At the HSE06 level, Mg on Ga's site next to Se on As's site in zinc-blende GaAs (F-43m) shows a binding energy (positive if they attract) (Fermi level at the valence band's top) of 0.68 eV, a binding energy (positive if they attract) (Fermi level at mid-gap) of 0.68 eV, a binding energy (positive if they attract) (Fermi level at the conduction band's bottom) of 0.68 eV and a binding energy (positive if they attract) (between neutral defects) of 2.02 eV.